DFT results

Compound & Symmetry & System & Functional & Result \\
\hline
Bi$_3$InSe$_6$ & R3m & conduction-band electrons & HSE06 with spin–orbit coupling & highest power factor over relaxation time (with a coefficient of at least 100 microvolt per K, 900 K) 6.8 ×10¹⁰ W/(m K² s) \\
LaAuBi$_2$ & P4/nmm & - & r²SCAN+rVV10 & quadrupole coupling size (Au) 49.4 MHz; highest NQR line (Au) 24.7 MHz \\